First-principles data

- yttrium tantalum boride YTaB₄ [Pbam, #55]: r2SCAN meta-GGA E_form -0.69 eV atom⁻¹
- yttrium copper telluride Y₄CuTe₈ [Pc, #7]: r²SCAN+rVV10 E_form -1.29 eV atom⁻¹
- vanadium aluminum boride VAlB₄ [Immm, #71]: r2SCAN meta-GGA E_form -0.40 eV atom⁻¹
- manganese arsenide Mn₃As [Cmcm, #63]: r2SCAN meta-GGA E_form -0.28 eV atom⁻¹
- CdAg₂GeTe₃Se [Cm, #8]: r²SCAN+rVV10 E_form -0.20 eV atom⁻¹
- LiAu2Ga2 [Pmmn]: r²SCAN+rVV10 E_form -0.34 eV atom⁻¹
- GaNbO4 [I41md]: r²SCAN+U E_form -2.61 eV atom⁻¹
- BiSbTe₂S [R3m, #160]: r2SCAN meta-GGA E_form -0.25 eV atom⁻¹
- nickel vanadium oxide Ni₂V₂O₇ [P2₁/c, #14]: r2SCAN meta-GGA E_form -2.09 eV atom⁻¹
- skutterudite Ir₂Sn₃Te₃: r²SCAN+rVV10 E_form -0.45 eV atom⁻¹
- Sc2Cu5Ga3 [Cmc21]: r2SCAN meta-GGA E_form -0.34 eV atom⁻¹
- MoCr₃ intermetallic [Cmcm, #63]: r2SCAN meta-GGA E_form 0.10 eV atom⁻¹
- AgCO₃ [C2/c, #15]: r2SCAN meta-GGA E_form -0.92 eV atom⁻¹
- potassium neodymium zinc telluride KNdZnTe₃ [Cmcm, #63]: r2SCAN meta-GGA E_form -1.29 eV atom⁻¹
- Ca₂K₂Si₂O₇ [P6₃/mmc, #194]: r2SCAN meta-GGA E_form -2.89 eV atom⁻¹
- Ca2ZrO4 [Pbam]: r2SCAN meta-GGA E_form -3.50 eV atom⁻¹